Computed values

## P21/c monoclinic phase of ZrO2 with Lu dopants at 6.25% of cation sites and charge-neutralizing O vacancies at 1.56% of sites, clamped to the polar phase's (001) plane at +2% biaxial strain, in its own lowest orientation, one quasi-random Zr30Lu2O63 cell
r2SCAN+rVV10 results
mean Bader charge of Lu: 2.20 e
mean Bader charge of Zr: 2.68 e
mean Bader charge of O: -1.35 e